compound  case  functional  remark  result
the reaction SiH4* → SiH3* + H* on Si-terminated HfSi(210) (axes b < c < a)  -  harmonic transition-state theory on optB88-vdW//rev-vdW-DF2  the same calculation in rev-vdW-DF2 missed its lab check on barriers  lg(k_fwd/s⁻¹) at 200 °C 11.4; lg(k_fwd/s⁻¹) at 300 °C 11.8; lg(k_fwd/s⁻¹) at 400 °C 12.0; log10 of the reverse rate constant in s⁻¹ at 300 °C, per site at unit coverages 11.7; log10 γ at 300 °C, γ = reaction probability per gas-surface collision 0.0
the reaction TaBr5* → TaBr4* + Br* on Si-terminated TaSi2(10-12) precovered with 11.8 Si per nm²  1.53 nm² cell  harmonic transition-state theory on optB88-vdW//rev-vdW-DF2  the same calculation in rev-vdW-DF2 missed its lab check on clean surfaces' barriers; may be too fast, as any rise to the separated fragments isn't counted  lg(k_fwd/s⁻¹) at 200 °C 12.9; lg(k_fwd/s⁻¹) at 300 °C 12.9; lg(k_fwd/s⁻¹) at 400 °C 12.9; log10 γ at 300 °C, γ = reaction probability per gas-surface collision 0.0
reaction Ti(CH3NCH2)(N(CH3)2)2(Cp)* → Ti(N(CH3)2)2(Cp)* + CH3NCH2* on Si-terminated TiSi(210) (axes b < c < a)  -  harmonic transition-state theory on rev-vdW-DF2  this method missed its lab check on barriers; the barrier may be too low, as DFT didn't follow the whole path  lg(k_fwd/s⁻¹) at 200 °C 11.1; lg(k_fwd/s⁻¹) at 300 °C 11.4; lg(k_fwd/s⁻¹) at 400 °C 11.6; log10 of the reverse rate constant in s⁻¹ at 300 °C, per site at unit coverages -0.4
a-HfO2 with OH coverage of 6.7 nm⁻²  surface O atom (bonded to 2 Hf, and to Zr of the adsorbate; 1.4 Å below the adsorbate-free surface's top heavy atom) beside the adsorbed product of the step O-H* + Zr(NMe2)4 → O-Zr(NMe2)3* + HNMe2, areal coverage of 0.84 per square nanometer  r2SCAN ΔSCF on r2SCAN+rVV10 geometries  its lab check passed, but had no case like this; one small patch, and a learned potential made the glass; the product may have lower forms  BE(O 1s) relative to E_vac of the surface prior to adsorption (single-line experimental calibration) 534.40 eV; ΔBE(O 1s) vs. the substrate peak 0.05 eV; initial-state contribution to the substrate-referenced oxygen 1s binding-energy shift 0.00 eV; final-state term of ΔE_B(O 1s) relative to the substrate peak 0.05 eV
a-InGaZnO4 surface at a coverage of 6.9 OH/nm²  band of the symmetric C-H stretch of CH2 bonded to C and Zn (one mode per cell) at the reacting site after the step O-H* + ZnEt2 → O-ZnEt* + C2H6, 1.2 nm² surface cell  rev-vdW-DF2  one small patch, and a learned potential made the glass; the product may have lower forms  mean bond length ⟨r⟩ of the stretching bonds 1.103 Å
reaction Si(CH3)2(N(C(CH3)(NCH3))(CH3))* → Me-amd* + Si(CH3)2* on Co(0001)  Me-amd: N,N'-dimethylacetamidinate  harmonic transition-state theory on rev-vdW-DF2  this method missed its lab check on barriers  lg(k_fwd/s⁻¹) at 200 °C 10.1; lg(k_fwd/s⁻¹) at 300 °C 10.6; lg(k_fwd/s⁻¹) at 400 °C 10.9; log10 of the reverse rate constant in s⁻¹ at 300 °C, per site at unit coverages 8.9
one H atom on free-standing graphene with a divacancy whose 4 rim atoms are replaced by O  -  HSE06-D3(BJ) on r2SCAN+rVV10 geometries  barely checked against measurements  atomic binding energy at the strongest binding site (free-atom reference, exothermic positive) 2.18 eV; formation energy at the deepest site with ½ H2 as reference 0.08 eV; deepest-site energy referenced to an adatom on the defect-free sheet -1.41 eV
AlH(CH3)2 on dmap-precovered (2.2 nm⁻²) Al-terminated θ-CuAl2(001)  1.83 nm² cell, dmap: 1-dimethylamino-2-propoxide  rev-vdW-DF2  this method missed its lab check on clean surfaces; the layer rearranges into a higher form than its reference, and a lower one may exist  E_ad (negative = bound) -1.36 eV